Computed values

- Rh2As (space group Fm-3m), r2SCAN structure: HSE06 + Boltzmann transport with a constant mean free path (remark: not checked against measurements) three-axis-averaged transverse orbital Δρ/ρ(0) at Bℓ = 100 T nm (ℓ the mean free path) 0.28 %, three-axis-averaged transverse orbital Δρ/ρ(0) at Bℓ = 1000 T nm (ℓ the mean free path) 13 %, orbital LMR at B × MFP = 100 T nm (mean of three axes) 0.078 %, orbital LMR at B × MFP = 1000 T nm (mean of three axes) 1.9 %
- CaBe2Ge2 (space group P4/nmm), r2SCAN structure: r2SCAN + Boltzmann transport with a constant mean free path (remark: not checked against measurements) three-axis-averaged transverse orbital Δρ/ρ(0) at Bℓ = 100 T nm (ℓ the mean free path) 1.9 %, three-axis-averaged transverse orbital Δρ/ρ(0) at Bℓ = 1000 T nm (ℓ the mean free path) 78 %, orbital LMR at B × MFP = 100 T nm (mean of three axes) 0.79 %, orbital LMR at B × MFP = 1000 T nm (mean of three axes) 11 %
- ClHLu (space group R-3m), r2SCAN structure: LAK + Boltzmann transport with a constant mean free path (remark: not checked against measurements; without dispersion, so weakly bound layers or chains may lie too far apart) three-axis-averaged transverse orbital Δρ/ρ(0) at Bℓ = 100 T nm (ℓ the mean free path) 0.97 %, three-axis-averaged transverse orbital Δρ/ρ(0) at Bℓ = 1000 T nm (ℓ the mean free path) 65 %, orbital LMR at B × MFP = 100 T nm (mean of three axes) 0.12 %, orbital LMR at B × MFP = 1000 T nm (mean of three axes) 2.1 %
- LuMo6Se8 (space group R-3), r2SCAN structure: HSE06 + Boltzmann transport with a constant mean free path (remark: not checked against measurements) three-axis-averaged transverse orbital Δρ/ρ(0) at Bℓ = 100 T nm (ℓ the mean free path) 1.4 %, three-axis-averaged transverse orbital Δρ/ρ(0) at Bℓ = 1000 T nm (ℓ the mean free path) 41 %, orbital LMR at B × MFP = 100 T nm (mean of three axes) 0.67 %, orbital LMR at B × MFP = 1000 T nm (mean of three axes) 26 %
- AgLuPb (space group P-62m), r2SCAN structure: r2SCAN + SOC + Boltzmann transport with a constant mean free path (remark: not checked against measurements) three-axis-averaged transverse orbital Δρ/ρ(0) at Bℓ = 100 T nm (ℓ the mean free path) 3.5 %, three-axis-averaged transverse orbital Δρ/ρ(0) at Bℓ = 1000 T nm (ℓ the mean free path) 100 %, orbital LMR at B × MFP = 100 T nm (mean of three axes) 1.0 %, orbital LMR at B × MFP = 1000 T nm (mean of three axes) 18 %
- Au2InLu2 (space group P4/mbm), r2SCAN structure: PBEsol + Boltzmann transport with a constant mean free path (remark: not checked against measurements) three-axis-averaged transverse orbital Δρ/ρ(0) at Bℓ = 100 T nm (ℓ the mean free path) 3.3 %, three-axis-averaged transverse orbital Δρ/ρ(0) at Bℓ = 1000 T nm (ℓ the mean free path) 65 %, orbital LMR at B × MFP = 100 T nm (mean of three axes) 2.2 %, orbital LMR at B × MFP = 1000 T nm (mean of three axes) 29 %
- NiSbS (space group P213), r2SCAN structure: LAK + Boltzmann transport with a constant mean free path (remark: not checked against measurements) three-axis-averaged transverse orbital Δρ/ρ(0) at Bℓ = 100 T nm (ℓ the mean free path) 0.94 %, three-axis-averaged transverse orbital Δρ/ρ(0) at Bℓ = 1000 T nm (ℓ the mean free path) 56 %, orbital LMR at B × MFP = 100 T nm (mean of three axes) 0.32 %, orbital LMR at B × MFP = 1000 T nm (mean of three axes) 11 %
- Cu2Mo3Se4 (space group P-1), r2SCAN structure, axes a < b < c: HSE06 + Boltzmann transport with a constant mean free path (remark: not checked against measurements) three-axis-averaged transverse orbital Δρ/ρ(0) at Bℓ = 100 T nm (ℓ the mean free path) 3.1 %, three-axis-averaged transverse orbital Δρ/ρ(0) at Bℓ = 1000 T nm (ℓ the mean free path) 89 %, orbital LMR at B × MFP = 100 T nm (mean of three axes) 1.8 %, orbital LMR at B × MFP = 1000 T nm (mean of three axes) 32 %
- C2SiTi3 (space group P63/mmc), r2SCAN structure: LAK + Boltzmann transport with a constant mean free path (remark: not checked against measurements) three-axis-averaged transverse orbital Δρ/ρ(0) at Bℓ = 100 T nm (ℓ the mean free path) 0.99 %, three-axis-averaged transverse orbital Δρ/ρ(0) at Bℓ = 1000 T nm (ℓ the mean free path) 20 %, orbital LMR at B × MFP = 100 T nm (mean of three axes) 0.33 %, orbital LMR at B × MFP = 1000 T nm (mean of three axes) 5.2 %
- CaPt5 (space group P6/mmm), r2SCAN structure: HSE06 + Boltzmann transport with a constant mean free path (remark: not checked against measurements) three-axis-averaged transverse orbital Δρ/ρ(0) at Bℓ = 100 T nm (ℓ the mean free path) 2.7 %, three-axis-averaged transverse orbital Δρ/ρ(0) at Bℓ = 1000 T nm (ℓ the mean free path) 52 %, orbital LMR at B × MFP = 100 T nm (mean of three axes) 1.0 %, orbital LMR at B × MFP = 1000 T nm (mean of three axes) 13 %
- Au2CaGe2 (space group I4/mmm), r2SCAN structure: r2SCAN + SOC + Boltzmann transport with a constant mean free path (remark: not checked against measurements) three-axis-averaged transverse orbital Δρ/ρ(0) at Bℓ = 100 T nm (ℓ the mean free path) 0.69 %, three-axis-averaged transverse orbital Δρ/ρ(0) at Bℓ = 1000 T nm (ℓ the mean free path) 24 %, orbital LMR at B × MFP = 100 T nm (mean of three axes) 0.19 %, orbital LMR at B × MFP = 1000 T nm (mean of three axes) 7.5 %
- B2 RhY, r2SCAN structure: r2SCAN + Boltzmann transport with a constant mean free path (remark: not checked against measurements) three-axis-averaged transverse orbital Δρ/ρ(0) at Bℓ = 100 T nm (ℓ the mean free path) 3.8 %, three-axis-averaged transverse orbital Δρ/ρ(0) at Bℓ = 1000 T nm (ℓ the mean free path) 68 %, orbital LMR at B × MFP = 100 T nm (mean of three axes) 0.33 %, orbital LMR at B × MFP = 1000 T nm (mean of three axes) 3.9 %
- Ca3Pd2 (space group R-3), r2SCAN structure: LAK + Boltzmann transport with a constant mean free path (remark: not checked against measurements) three-axis-averaged transverse orbital Δρ/ρ(0) at Bℓ = 100 T nm (ℓ the mean free path) 3.7 %, three-axis-averaged transverse orbital Δρ/ρ(0) at Bℓ = 1000 T nm (ℓ the mean free path) 90 %, orbital LMR at B × MFP = 100 T nm (mean of three axes) 2.2 %, orbital LMR at B × MFP = 1000 T nm (mean of three axes) 44 %
- orthorhombic CuSe2, r2SCAN structure, axes c < a < b: HSE06 + Boltzmann transport with a constant mean free path (remark: not checked against measurements) three-axis-averaged transverse orbital Δρ/ρ(0) at Bℓ = 100 T nm (ℓ the mean free path) 0.33 %, three-axis-averaged transverse orbital Δρ/ρ(0) at Bℓ = 1000 T nm (ℓ the mean free path) 12 %, orbital LMR at B × MFP = 100 T nm (mean of three axes) 0.23 %, orbital LMR at B × MFP = 1000 T nm (mean of three axes) 7.1 %
- H5La2 (space group I41/amd), r2SCAN structure: r2SCAN + Boltzmann transport with a constant mean free path (remark: not checked against measurements) three-axis-averaged transverse orbital Δρ/ρ(0) at Bℓ = 100 T nm (ℓ the mean free path) 1.2 %, three-axis-averaged transverse orbital Δρ/ρ(0) at Bℓ = 1000 T nm (ℓ the mean free path) 34 %, orbital LMR at B × MFP = 100 T nm (mean of three axes) 0.27 %, orbital LMR at B × MFP = 1000 T nm (mean of three axes) 7.5 %
- SrAu5 (space group P6/mmm), r2SCAN structure: PBEsol + Boltzmann transport with a constant mean free path (remark: not checked against measurements) three-axis-averaged transverse orbital Δρ/ρ(0) at Bℓ = 100 T nm (ℓ the mean free path) 3.1 %, three-axis-averaged transverse orbital Δρ/ρ(0) at Bℓ = 1000 T nm (ℓ the mean free path) 62 %, orbital LMR at B × MFP = 100 T nm (mean of three axes) 1.6 %, orbital LMR at B × MFP = 1000 T nm (mean of three axes) 27 %
- In2PtSr (space group Cmcm), r2SCAN structure, axes a < c < b: PBEsol + Boltzmann transport with a constant mean free path (remark: not checked against measurements) three-axis-averaged transverse orbital Δρ/ρ(0) at Bℓ = 100 T nm (ℓ the mean free path) 1.7 %, three-axis-averaged transverse orbital Δρ/ρ(0) at Bℓ = 1000 T nm (ℓ the mean free path) 47 %, orbital LMR at B × MFP = 100 T nm (mean of three axes) 0.57 %, orbital LMR at B × MFP = 1000 T nm (mean of three axes) 14 %
- As2Cu4Sr (space group R-3m), r2SCAN structure: r2SCAN + Boltzmann transport with a constant mean free path (remark: not checked against measurements) three-axis-averaged transverse orbital Δρ/ρ(0) at Bℓ = 100 T nm (ℓ the mean free path) 0.94 %, three-axis-averaged transverse orbital Δρ/ρ(0) at Bℓ = 1000 T nm (ℓ the mean free path) 39 %, orbital LMR at B × MFP = 100 T nm (mean of three axes) 0.50 %, orbital LMR at B × MFP = 1000 T nm (mean of three axes) 20 %
- AsNiTi (space group Pnma), r2SCAN structure, axes b < a < c: PBEsol + Boltzmann transport with a constant mean free path (remark: not checked against measurements) three-axis-averaged transverse orbital Δρ/ρ(0) at Bℓ = 100 T nm (ℓ the mean free path) 2.7 %, three-axis-averaged transverse orbital Δρ/ρ(0) at Bℓ = 1000 T nm (ℓ the mean free path) 55 %, orbital LMR at B × MFP = 100 T nm (mean of three axes) 1.8 %, orbital LMR at B × MFP = 1000 T nm (mean of three axes) 33 %
- Au3In3Sr (space group Pmmn), r2SCAN structure, axes a < b < c: LAK + Boltzmann transport with a constant mean free path (remark: not checked against measurements) three-axis-averaged transverse orbital Δρ/ρ(0) at Bℓ = 100 T nm (ℓ the mean free path) 4.0 %, three-axis-averaged transverse orbital Δρ/ρ(0) at Bℓ = 1000 T nm (ℓ the mean free path) 76 %, orbital LMR at B × MFP = 100 T nm (mean of three axes) 2.6 %, orbital LMR at B × MFP = 1000 T nm (mean of three axes) 29 %
- C3Y2 (space group I-43d), r2SCAN structure: r2SCAN + SOC + Boltzmann transport with a constant mean free path (remark: not checked against measurements) three-axis-averaged transverse orbital Δρ/ρ(0) at Bℓ = 100 T nm (ℓ the mean free path) 3.3 %, three-axis-averaged transverse orbital Δρ/ρ(0) at Bℓ = 1000 T nm (ℓ the mean free path) 110 %, orbital LMR at B × MFP = 100 T nm (mean of three axes) 0.88 %, orbital LMR at B × MFP = 1000 T nm (mean of three axes) 10 %
- AuCa (space group Cmcm), r2SCAN structure, axes a < c < b: r2SCAN + Boltzmann transport with a constant mean free path (remark: not checked against measurements) three-axis-averaged transverse orbital Δρ/ρ(0) at Bℓ = 100 T nm (ℓ the mean free path) 1.1 %, three-axis-averaged transverse orbital Δρ/ρ(0) at Bℓ = 1000 T nm (ℓ the mean free path) 35 %, orbital LMR at B × MFP = 100 T nm (mean of three axes) 0.49 %, orbital LMR at B × MFP = 1000 T nm (mean of three axes) 14 %
- AuScSi (space group P-6m2), r2SCAN structure: r2SCAN + Boltzmann transport with a constant mean free path (remark: not checked against measurements) three-axis-averaged transverse orbital Δρ/ρ(0) at Bℓ = 100 T nm (ℓ the mean free path) 1.1 %, three-axis-averaged transverse orbital Δρ/ρ(0) at Bℓ = 1000 T nm (ℓ the mean free path) 85 %, orbital LMR at B × MFP = 100 T nm (mean of three axes) 0.074 %, orbital LMR at B × MFP = 1000 T nm (mean of three axes) 1.7 %
- CaCd2 (space group Imma), r2SCAN structure, axes a < b < c: LAK + Boltzmann transport with a constant mean free path (remark: not checked against measurements) three-axis-averaged transverse orbital Δρ/ρ(0) at Bℓ = 100 T nm (ℓ the mean free path) 3.3 %, three-axis-averaged transverse orbital Δρ/ρ(0) at Bℓ = 1000 T nm (ℓ the mean free path) 67 %, orbital LMR at B × MFP = 100 T nm (mean of three axes) 1.7 %, orbital LMR at B × MFP = 1000 T nm (mean of three axes) 29 %